gaseous BCl2(iPr-amd)⁺, doublet, cation of: dichloro(N,N'-diisopropylacetamidinato)borane by ωB97X-D3(BJ) => center-to-ligand B-Cl separation 1.779 Å, center-to-ligand B-N separation 1.620 Å, Cl–B–Cl valence angle 119 deg, smallest ∠(Cl–B–N) 112 deg, largest chlorine–boron–nitrogen bond angle 114 deg, N–B–N valence angle 78 deg